Relaxed structures from a DFT study of interstitial Na near the interface of amorphous HfO2 on amorphous In3GaZn2O8

They can include metastable forms and reference structures, such as a clean host or a free molecule. Learned potentials proposed many of the starting structures, and made any amorphous part.

A periodic cell (Ga10Hf40In30NaO160Zn20, charge +1), relaxed in r2SCAN:
261
Lattice="11 0 0 0 11 0 0 0 26.6804" pbc="T T T"
O 7.907 1.356 0.015
Zn 7.082 3.245 0.207
In 1.708 9.33 0.226
O 4.47 5.798 0.337
Na 6.756 6.339 0.267
O 5.064 0.026 0.543
Ga 0.897 4.112 0.692
O 3.382 8.246 0.714
O 10.566 5.438 0.93
In 9.755 1.822 1.006
Zn 4.894 1.819 1.215
O 0.327 7.863 1.171
O 7.169 4.638 1.466
O 7.526 9.714 1.458
O 8.728 7.279 1.691
In 9.734 9.396 1.747
O 0.628 2.662 1.897
In 4.734 9.488 1.88
O 0.743 10.247 1.914
O 1.981 5.064 1.966
In 1.872 0.985 2.089
In 3.661 6.499 2.074
Zn 7.233 0.425 2.314
In 8.911 5.221 2.379
Ga 0.735 6.459 2.379
O 9.268 0.385 2.485
Zn 7.188 8.094 2.52
O 3.537 2.179 2.553
O 6.347 2.164 2.638
Zn 5.913 4.041 2.725
O 5.321 7.637 2.836
O 9.209 3.146 2.853
O 3.131 10.422 2.975
Zn 2.987 3.847 3.337
O 2.122 7.331 3.271
O 4.58 5.048 3.533
O 5.797 10.588 3.508
O 10.562 5.872 3.679
In 1.556 9.23 3.721
Zn 4.313 0.807 3.883
O 10.303 9.066 3.882
Zn 7.793 2.426 4.016
In 0.006 3.4 4.039
O 0.712 1.274 4.249
O 7.909 5.64 4.272
In 9.962 0.108 4.519
O 7.36 8.178 4.543
In 5.693 6.575 4.727
In 9.34 7.324 4.697
O 1.856 3.935 4.853
O 8.013 0.677 4.957
In 6.647 9.939 5.333
O 3.529 1.315 5.51
O 7.038 3.11 5.706
O 9.784 3.667 5.68
O 3.804 6.914 5.706
O 1.839 9.278 5.776
Ga 8.085 4.659 5.894
In 1.561 1.159 6.234
In 2.599 5.262 6.277
O 4.76 9.68 6.339
O 6.34 5.576 6.392
O 10.672 0.047 6.512
O 9.848 7.964 6.575
Ga 3.341 8.473 6.563
Ga 4.269 0.384 6.939
Zn 5.498 3.561 6.919
In 7.633 1.408 6.99
Zn 0.309 9.174 6.993
O 7.47 10.315 7.198
O 5.578 1.549 7.432
O 3.845 4.251 7.532
O 8.816 5.318 7.481
O 0.987 5.555 7.486
In 10.577 3.978 7.695
O 2.724 0.272 7.896
O 0.868 2.262 7.917
Ga 9.129 7.056 7.974
O 9.086 2.318 8.091
Zn 6.347 6.058 8.226
O 2.845 8.085 8.291
In 10.33 0.579 8.57
O 6.333 4.072 8.808
O 7.52 7.563 8.763
O 0.492 9.756 8.861
Zn 1.459 6.73 8.998
In 7.023 9.676 9.112
O 10.409 7.026 9.299
Zn 2.122 1.944 9.369
Zn 5.422 1.306 9.459
In 2.63 9.791 9.54
In 4.311 4.457 9.604
O 4.971 10.373 9.586
O 7.295 1.177 9.688
O 9.055 10.026 9.728
In 8.019 3.353 9.76
O 10.045 4.238 9.809
O 3.983 2.434 9.885
O 5.269 6.418 9.858
O 2.637 5.65 10.24
Ga 10.504 8.8 10.268
O 10.438 1.204 10.521
O 2.307 0.458 10.737
O 1.333 8.028 10.713
Ga 9.793 5.907 10.792
In 7.006 7.066 11.04
In 3.746 7.198 11.123
O 1.652 2.965 11.191
O 7.999 5.255 11.166
O 6.645 9.097 11.181
In 8.54 0.556 11.255
O 9.159 7.661 11.343
In 10.602 3.032 11.604
O 3.54 9.163 11.599
Ga 5.147 10.127 11.573
O 8.486 2.683 11.765
Zn 0.768 0.384 11.86
In 3.555 1.92 11.936
O 4.061 4.084 12.07
In 2.025 4.792 12.115
O 10.797 9.697 12.078
O 5.433 0.897 12.216
O 10.865 5.241 12.182
O 5.385 6.776 12.553
In 1.336 8.352 12.794
Zn 8.043 4.205 12.902
O 8.069 10.7 13.047
In 9.127 8.8 13.114
O 10.806 1.506 13.151
O 2.585 6.599 13.182
Ga 4.981 5.109 13.258
O 2.595 0.984 13.559
O 5.206 9.863 13.674
O 6.389 4.097 13.793
O 10.707 7.509 13.879
O 1.222 3.927 13.955
Zn 5.868 8.057 13.999
O 7.715 7.684 14.055
Hf 6.356 0.435 14.214
Zn 3.378 10.366 14.333
O 9.195 4.588 14.405
Hf 10.969 5.592 14.379
Zn 9.771 0.713 14.679
Hf 1.174 2.029 14.685
O 2.236 8.772 14.677
O 4.303 5.299 14.99
O 5.186 1.938 15.084
Hf 3.135 6.994 15.347
O 8.067 0.458 15.393
O 0.473 10.937 15.372
Zn 8.277 6.713 15.564
O 10.428 2.423 15.659
O 4.889 7.986 15.677
Hf 5.802 3.908 15.766
O 1.485 5.914 15.828
O 2.461 2.377 16.212
O 9.992 5.961 16.248
O 5.852 10.773 16.175
O 3.11 10.72 16.285
O 7.464 2.819 16.372
Hf 9.246 3.86 16.417
O 6.924 5.469 16.375
Hf 1.359 9.736 16.66
Hf 4.328 1.212 16.836
O 7.634 7.959 17.037
Hf 5.806 8.951 17.202
Hf 7.773 0.934 17.314
O 4.633 3.429 17.341
O 2.5 7.829 17.285
O 10.797 8.299 17.367
O 0.14 4.123 17.573
Hf 0.644 6.428 17.646
O 9.465 10.694 17.643
Hf 2.024 3.331 17.889
O 9.241 2.099 18.208
O 8.624 4.666 18.196
O 5.925 1.289 18.305
Hf 7.069 6.029 18.341
Hf 9.035 8.818 18.319
O 5.303 7.396 18.427
O 4.486 9.914 18.526
O 7.218 10.043 18.531
O 1.279 10.677 18.464
O 3.351 1.893 18.663
O 2.183 5.191 18.71
O 0.892 2.149 19.104
Hf 10.475 0.576 19.2
O 5.98 4.821 19.346
Hf 5.216 3.014 19.425
Hf 10.055 3.69 19.402
Hf 3.602 8.149 19.359
O 10.684 5.881 19.493
O 8.34 7.203 19.484
O 1.486 7.726 19.741
O 9.995 9.493 19.985
Hf 5.897 10.721 20.035
Hf 2.478 0.693 20.069
O 6.818 2.432 20.471
Hf 1.532 5.777 20.63
O 3.619 6.567 20.638
O 4.498 1.053 20.712
O 9.803 1.953 20.655
O 8.709 4.516 20.697
O 2.695 9.728 20.729
O 5.064 9.059 20.904
O 0.608 0.198 20.994
O 0.47 3.994 21.033
O 4.262 3.709 21.128
Hf 9.302 6.353 21.116
Hf 0.681 9.081 21.169
O 7.313 10.651 21.421
O 2.278 1.921 21.711
Hf 7.506 3.475 21.939
O 0.105 6.983 21.874
Hf 0.27 2.137 22.061
O 8.014 7.581 22.105
Hf 4.398 5.51 22.218
O 6.416 5.187 22.369
O 2.264 5.626 22.54
Hf 4.129 2.163 22.619
Hf 3.851 9.212 22.55
Hf 8.173 9.483 22.672
O 1.907 8.611 22.828
O 10.188 9.395 22.791
O 8.9 5.344 23.049
O 4.286 0.069 23.123
O 6.218 2.314 23.19
O 8.986 2.548 23.16
O 4.621 7.44 23.236
O 4.085 4.053 23.64
O 0.585 0.675 23.731
O 0.469 3.247 23.795
Hf 7.289 6.505 23.813
Hf 1.37 6.876 23.799
O 7.215 8.595 24.28
O 8.607 10.861 24.294
Hf 7.579 1.669 24.528
O 3.166 1.811 24.494
Hf 9.768 4.188 24.48
Hf 10.519 10.237 24.669
O 5.691 5.912 24.921
O 10.949 5.91 24.881
O 3.645 9.301 24.871
O 6.183 0.199 24.982
O 2.778 6.334 25.104
O 7.977 3.569 25.214
Hf 4.15 0.19 25.265
Hf 1.206 1.914 25.258
O 0.578 8.494 25.254
O 8.45 6.338 25.479
Hf 4.426 7.47 25.491
Hf 4.002 4.382 25.612
Hf 7.234 9.789 26.045
O 10.845 0.553 26.206
O 10.609 3.164 26.192
O 2.233 3.576 26.219
O 9.283 9.121 26.222
Hf 10.075 7.102 26.318
O 5.191 2.959 26.379
O 2.41 0.393 26.549
O 5.905 8.42 26.581

A periodic cell (Ga10Hf40In30NaO160Zn20, net moment 1 μB), relaxed in r2SCAN:
261
Lattice="11 0 0 0 11 0 0 0 26.6804" pbc="T T T"
O 4.385 5.762 0.285
In 1.683 9.316 0.253
O 4.944 0.104 0.508
Na 6.967 6.912 0.603
Ga 0.79 4.077 0.732
O 3.37 8.222 0.67
O 10.472 5.452 0.889
In 9.616 1.816 0.966
Zn 4.915 1.93 1.09
O 0.298 7.83 1.153
O 7.074 4.901 1.38
O 7.504 9.668 1.43
In 9.743 9.38 1.795
In 4.695 9.516 1.825
O 0.506 2.651 1.923
O 1.925 5.045 1.947
O 0.76 10.235 1.922
In 3.652 6.478 2.06
Zn 7.217 0.43 2.239
In 1.773 1.008 2.312
O 8.745 7.423 2.25
O 3.485 2.205 2.445
In 8.838 5.227 2.37
Ga 0.713 6.447 2.386
O 9.241 0.373 2.493
Zn 5.914 4.029 2.558
O 6.216 2.12 2.692
O 9.075 3.148 2.808
O 5.297 7.647 2.799
Zn 7.114 8.375 2.824
O 3.142 10.437 3.013
O 2.113 7.318 3.25
Zn 2.97 3.833 3.355
O 4.57 5.016 3.467
O 5.851 10.517 3.482
O 10.575 5.754 3.668
Zn 4.443 0.907 3.76
In 1.616 9.211 3.82
O 10.388 9.105 3.948
Zn 7.717 2.392 4.016
In 10.925 3.47 4.015
O 0.677 1.317 4.247
O 7.872 5.609 4.283
In 9.95 0.115 4.556
In 9.307 7.332 4.592
In 5.669 6.513 4.716
O 7.257 8.132 4.767
O 1.839 3.826 4.903
O 7.997 0.667 4.988
O 3.553 1.317 5.398
In 6.618 9.965 5.418
O 7.026 3.078 5.716
O 9.758 3.672 5.703
O 3.811 6.856 5.777
Ga 8.053 4.644 5.891
O 1.878 9.126 5.882
In 1.581 1.394 6.199
In 2.579 5.211 6.299
O 6.277 5.483 6.391
O 4.748 9.673 6.415
O 10.745 0.108 6.527
O 9.835 7.968 6.509
Ga 3.394 8.403 6.673
Ga 4.237 0.412 6.857
Zn 5.468 3.549 6.902
In 7.632 1.431 7.015
Zn 0.273 9.2 6.963
O 7.505 10.344 7.254
O 5.558 1.531 7.428
O 8.751 5.348 7.49
O 0.96 5.592 7.48
O 3.786 4.151 7.556
In 10.527 4.027 7.713
O 2.703 0.393 7.836
O 0.86 2.358 7.938
Ga 9.104 7.108 7.923
O 9.081 2.33 8.132
Zn 6.455 6.016 8.198
O 2.99 8.084 8.485
In 10.361 0.6 8.573
O 6.342 4.027 8.809
O 7.514 7.6 8.755
O 0.524 9.746 8.868
Zn 1.372 6.708 9.022
In 7.032 9.707 9.148
O 10.355 7.048 9.275
Zn 5.404 1.3 9.436
Zn 2.103 2.075 9.395
In 2.632 9.969 9.457
In 4.346 4.439 9.601
O 4.904 10.383 9.62
O 7.274 1.148 9.724
In 8.017 3.347 9.794
O 10.032 4.267 9.829
O 5.334 6.378 9.789
O 9.085 10.041 9.754
O 3.99 2.436 9.918
O 2.669 5.652 10.197
Ga 10.511 8.797 10.281
O 10.452 1.243 10.524
In 3.743 7.383 10.647
O 2.284 0.533 10.742
Ga 9.777 5.937 10.797
O 1.258 7.898 10.75
In 6.983 7.076 11.07
O 1.651 3.029 11.193
O 7.984 5.272 11.179
O 6.574 9.096 11.167
In 8.568 0.572 11.266
O 9.139 7.681 11.351
In 10.613 3.071 11.636
O 3.452 9.161 11.607
Ga 5.083 10.135 11.595
O 8.493 2.696 11.795
Zn 0.758 0.393 11.868
In 3.551 1.958 11.961
O 4.047 4.099 12.084
In 2.04 4.871 12.084
O 10.825 9.697 12.083
O 5.412 0.903 12.237
O 10.861 5.274 12.186
O 5.24 6.833 12.472
In 1.373 8.352 12.795
Zn 8.093 4.252 12.921
O 8.05 10.681 13.031
In 9.132 8.803 13.128
O 10.797 1.512 13.162
Ga 4.98 5.167 13.216
O 2.265 6.497 13.442
O 2.592 0.994 13.568
O 5.178 9.862 13.661
O 6.407 4.174 13.756
O 1.215 3.912 13.937
O 10.687 7.575 13.94
Zn 5.813 8.038 13.948
O 7.67 7.655 13.995
Hf 6.357 0.423 14.193
O 9.257 4.649 14.407
Hf 0.072 5.657 14.387
Zn 3.372 10.378 14.352
Zn 9.779 0.729 14.696
Hf 1.177 2.053 14.683
O 2.248 8.783 14.715
O 4.331 5.32 14.974
O 5.218 1.959 15.055
O 8.073 0.439 15.384
Hf 3.12 6.966 15.376
O 0.476 10.951 15.377
Zn 8.307 6.717 15.509
O 10.431 2.431 15.681
Hf 5.838 3.923 15.721
O 4.885 7.985 15.661
O 1.526 5.841 15.948
O 5.838 10.777 16.149
O 2.482 2.417 16.202
O 7.506 2.826 16.338
O 10.027 5.992 16.267
O 3.11 10.762 16.299
Hf 9.272 3.904 16.406
O 6.978 5.463 16.36
Hf 1.366 9.748 16.641
Hf 4.35 1.248 16.811
O 7.651 7.963 17.003
Hf 5.818 8.949 17.168
Hf 7.797 0.945 17.3
O 4.703 3.438 17.32
O 2.523 7.839 17.316
O 10.815 8.316 17.364
O 0.12 4.115 17.608
O 9.491 10.697 17.629
Hf 0.636 6.446 17.687
Hf 2.002 3.335 17.887
O 8.618 4.645 18.215
O 5.948 1.295 18.283
O 9.234 2.077 18.252
Hf 7.079 6.031 18.324
Hf 9.039 8.824 18.295
O 5.317 7.394 18.399
O 4.506 9.902 18.516
O 7.235 10.046 18.497
O 1.299 10.668 18.464
O 3.369 1.918 18.648
O 2.199 5.172 18.735
O 0.899 2.13 19.101
Hf 10.489 0.561 19.206
Hf 3.592 8.147 19.302
Hf 5.245 3.017 19.403
Hf 10.042 3.667 19.424
O 5.988 4.846 19.367
O 10.679 5.861 19.509
O 8.362 7.194 19.455
O 1.466 7.701 19.712
Hf 2.516 0.675 20.043
O 10.004 9.489 19.977
Hf 5.922 10.714 20.017
O 6.839 2.443 20.465
Hf 1.536 5.757 20.624
O 3.63 6.611 20.637
O 4.53 1.054 20.687
O 9.832 1.926 20.687
O 8.73 4.505 20.749
O 2.738 9.696 20.685
O 5.137 9.062 20.911
O 0.655 0.175 20.984
O 0.492 3.977 21.031
O 4.294 3.693 21.117
Hf 9.308 6.352 21.114
Hf 0.711 9.074 21.143
O 7.366 10.691 21.367
O 2.311 1.917 21.682
O 0.117 6.963 21.874
Hf 7.491 3.46 21.965
Hf 0.326 2.115 22.057
O 8.026 7.608 22.055
Hf 4.437 5.497 22.157
O 6.442 5.192 22.404
O 2.299 5.606 22.507
Hf 3.916 9.143 22.537
Hf 4.151 2.156 22.62
Hf 8.22 9.516 22.62
O 1.964 8.562 22.764
O 10.229 9.386 22.767
O 4.214 0.044 23.064
O 8.909 5.394 23.11
O 6.206 2.33 23.217
O 8.946 2.574 23.206
O 4.779 7.353 23.26
O 4.096 4.085 23.617
O 0.597 0.646 23.712
Hf 1.39 6.864 23.744
O 0.478 3.208 23.794
Hf 7.324 6.58 23.802
O 7.309 8.637 24.246
O 8.629 10.889 24.243
O 3.21 1.851 24.509
Hf 9.78 4.13 24.471
Hf 7.544 1.668 24.623
Hf 10.519 10.223 24.665
O 10.985 5.863 24.823
O 3.692 9.205 24.765
O 6.145 0.183 24.909
O 2.801 6.288 25.033
O 5.874 5.888 25.07
Hf 4.113 0.115 25.207
O 0.607 8.456 25.2
Hf 1.191 1.832 25.285
O 8.037 3.509 25.352
Hf 4.474 7.423 25.512
Hf 3.779 4.344 25.565
O 8.453 6.399 25.555
Hf 7.31 9.89 26.027
O 10.795 0.535 26.191
O 10.575 3.117 26.185
Hf 10.18 7.088 26.213
O 9.318 9.083 26.224
O 2.331 0.258 26.326
O 5.185 3.114 26.306
O 2.125 3.507 26.26
Zn 6.657 4.442 26.258
O 5.848 8.573 26.479
O 7.908 0.992 26.628

A periodic cell (Ga10Hf40In30NaO160Zn20, charge +1), relaxed in r2SCAN:
261
Lattice="11 0 0 0 11 0 0 0 26.6804" pbc="T T T"
In 1.675 9.321 0.238
O 4.385 5.786 0.302
O 5.001 0.115 0.524
Na 6.965 6.909 0.577
Ga 0.785 4.088 0.731
O 3.354 8.233 0.688
O 10.467 5.455 0.893
In 9.608 1.825 0.968
Zn 4.955 1.941 1.112
O 0.287 7.835 1.157
O 7.087 4.912 1.374
O 7.488 9.677 1.452
In 9.718 9.384 1.783
In 4.705 9.517 1.815
O 0.524 2.652 1.919
O 1.922 5.059 1.938
O 0.73 10.237 1.912
In 3.636 6.496 2.073
Zn 7.197 0.446 2.246
In 1.811 1.002 2.155
O 8.736 7.418 2.242
In 8.842 5.223 2.377
Ga 0.701 6.449 2.388
O 9.225 0.382 2.485
O 3.508 2.196 2.457
Zn 5.917 4.057 2.55
O 6.265 2.163 2.674
O 9.098 3.148 2.813
O 5.281 7.66 2.819
Zn 7.106 8.349 2.808
O 3.125 10.438 2.958
Zn 2.98 3.833 3.326
O 2.088 7.334 3.254
O 4.576 5.029 3.463
O 5.818 10.554 3.488
O 10.561 5.765 3.668
In 1.568 9.241 3.746
Zn 4.358 0.865 3.793
O 10.342 9.117 3.933
Zn 7.722 2.418 4.027
In 10.953 3.441 4.014
O 0.693 1.288 4.23
O 7.864 5.609 4.29
In 9.934 0.138 4.525
In 9.293 7.333 4.582
In 5.66 6.524 4.723
O 1.843 3.898 4.845
O 7.251 8.146 4.753
O 7.983 0.678 4.981
O 3.522 1.289 5.443
In 6.6 9.979 5.396
O 7.021 3.092 5.731
O 9.758 3.645 5.679
O 3.773 6.883 5.705
O 1.841 9.251 5.798
Ga 8.057 4.647 5.901
In 1.552 1.217 6.208
In 2.57 5.231 6.278
O 6.284 5.525 6.404
O 4.732 9.675 6.376
O 10.678 0.069 6.505
O 9.835 7.919 6.503
Ga 3.333 8.442 6.579
Ga 4.229 0.393 6.905
Zn 5.47 3.56 6.922
Zn 0.259 9.169 6.947
In 7.619 1.424 7.021
O 7.476 10.336 7.236
O 5.548 1.537 7.423
O 3.798 4.206 7.541
O 8.779 5.303 7.493
O 0.966 5.556 7.486
In 10.554 3.983 7.694
O 2.698 0.31 7.882
O 0.859 2.285 7.909
Ga 9.119 7.055 7.93
O 9.084 2.322 8.112
Zn 6.354 6.051 8.22
O 2.863 8.073 8.321
In 10.336 0.58 8.563
O 6.315 4.063 8.817
O 7.518 7.563 8.751
O 0.475 9.742 8.833
Zn 1.441 6.733 8.995
In 7.011 9.668 9.125
O 10.385 7.032 9.276
Zn 5.4 1.295 9.442
Zn 2.121 1.954 9.355
In 2.61 9.806 9.518
In 4.3 4.455 9.602
O 4.946 10.367 9.601
O 7.274 1.191 9.693
O 9.046 10.031 9.738
In 8.007 3.362 9.769
O 10.04 4.245 9.812
O 5.268 6.415 9.85
O 3.976 2.432 9.891
O 2.631 5.656 10.24
Ga 10.492 8.798 10.256
O 10.436 1.206 10.516
O 2.293 0.46 10.729
O 1.307 8.021 10.708
Ga 9.791 5.914 10.782
In 7.001 7.062 11.033
In 3.745 7.214 11.086
In 8.532 0.564 11.246
O 1.65 2.971 11.191
O 7.996 5.256 11.168
O 6.622 9.088 11.184
O 9.153 7.662 11.34
In 10.601 3.037 11.594
O 3.512 9.162 11.617
Ga 5.125 10.127 11.576
O 8.487 2.686 11.771
Zn 0.758 0.386 11.855
In 3.547 1.923 11.933
O 4.053 4.085 12.073
In 2.02 4.802 12.114
O 10.795 9.699 12.082
O 5.421 0.894 12.224
O 10.858 5.249 12.184
O 5.37 6.779 12.543
In 1.338 8.357 12.789
Zn 8.053 4.213 12.905
O 8.058 10.7 13.036
In 9.126 8.803 13.109
O 10.809 1.516 13.153
O 2.567 6.599 13.203
Ga 4.978 5.112 13.252
O 2.596 0.992 13.563
O 5.2 9.861 13.676
O 6.394 4.108 13.786
O 10.705 7.516 13.887
O 1.224 3.937 13.96
Zn 5.863 8.054 13.986
O 7.712 7.687 14.053
Hf 6.358 0.429 14.204
Zn 3.375 10.37 14.332
O 9.191 4.607 14.416
Hf 10.971 5.601 14.381
Zn 9.773 0.73 14.675
Hf 1.177 2.04 14.684
O 2.23 8.777 14.688
O 4.309 5.297 14.991
O 5.194 1.94 15.081
Hf 3.136 6.989 15.339
O 8.074 0.448 15.388
O 0.478 10.956 15.377
Zn 8.28 6.708 15.555
O 10.429 2.438 15.663
O 4.89 7.983 15.671
Hf 5.814 3.905 15.756
O 1.486 5.919 15.841
O 2.469 2.389 16.214
O 5.856 10.774 16.174
O 9.994 5.962 16.266
O 3.115 10.729 16.287
O 7.477 2.812 16.369
Hf 9.248 3.87 16.43
O 6.942 5.456 16.383
Hf 1.361 9.743 16.647
Hf 4.34 1.216 16.832
O 7.638 7.954 17.032
Hf 5.814 8.948 17.192
Hf 7.785 0.927 17.308
O 4.665 3.428 17.346
O 2.518 7.832 17.297
O 10.806 8.3 17.36
O 0.135 4.119 17.594
O 9.481 10.69 17.64
Hf 0.642 6.431 17.651
Hf 2.017 3.323 17.895
O 9.245 2.086 18.229
O 8.612 4.645 18.227
O 5.939 1.286 18.305
Hf 7.064 6.026 18.346
Hf 9.039 8.815 18.309
O 5.307 7.393 18.418
O 4.495 9.908 18.526
O 7.229 10.038 18.517
O 1.293 10.666 18.465
O 3.362 1.895 18.663
O 2.195 5.185 18.711
O 0.898 2.134 19.108
Hf 10.486 0.566 19.204
Hf 3.586 8.149 19.317
Hf 5.234 3.007 19.421
Hf 10.047 3.675 19.422
O 5.979 4.834 19.384
O 10.68 5.869 19.5
O 8.35 7.192 19.473
O 1.471 7.713 19.718
O 10.002 9.486 19.983
Hf 5.915 10.718 20.032
Hf 2.506 0.674 20.063
O 6.833 2.439 20.477
Hf 1.533 5.766 20.613
O 3.624 6.603 20.64
O 4.521 1.056 20.711
O 9.825 1.934 20.679
O 2.727 9.703 20.705
O 8.734 4.507 20.756
O 5.118 9.065 20.925
O 0.64 0.181 20.991
O 0.492 3.982 21.031
O 4.283 3.694 21.134
Hf 9.305 6.356 21.116
Hf 0.702 9.076 21.151
O 7.354 10.694 21.384
O 2.3 1.918 21.7
O 0.114 6.971 21.873
Hf 7.481 3.471 21.966
Hf 0.313 2.123 22.056
O 8.021 7.609 22.071
Hf 4.421 5.497 22.169
O 6.428 5.205 22.414
O 2.287 5.61 22.509
Hf 4.139 2.157 22.637
Hf 3.899 9.161 22.552
Hf 8.202 9.517 22.634
O 1.95 8.573 22.782
O 10.213 9.389 22.777
O 4.213 0.051 23.095
O 8.899 5.397 23.114
O 6.196 2.344 23.227
O 8.936 2.58 23.208
O 4.741 7.374 23.284
O 4.079 4.087 23.637
O 0.595 0.646 23.726
Hf 1.383 6.866 23.742
O 0.464 3.212 23.802
Hf 7.317 6.584 23.808
O 7.286 8.642 24.265
O 8.614 10.894 24.254
O 3.185 1.839 24.527
Hf 9.767 4.14 24.474
Hf 7.537 1.678 24.621
Hf 10.503 10.23 24.665
O 10.977 5.871 24.828
O 3.644 9.236 24.818
O 6.131 0.196 24.913
O 5.86 5.901 25.078
O 2.788 6.3 25.05
Hf 4.112 0.136 25.244
O 0.594 8.471 25.211
Hf 1.177 1.85 25.286
O 8.031 3.511 25.362
Hf 4.456 7.439 25.522
Hf 3.772 4.368 25.582
O 8.449 6.396 25.557
Hf 7.29 9.907 26.041
O 10.81 0.532 26.202
O 10.565 3.12 26.194
Hf 10.172 7.092 26.22
O 9.298 9.089 26.239
O 5.171 3.128 26.323
O 2.117 3.521 26.26
Zn 6.648 4.447 26.256
O 2.357 0.33 26.469
O 5.828 8.586 26.508
O 7.907 0.995 26.633
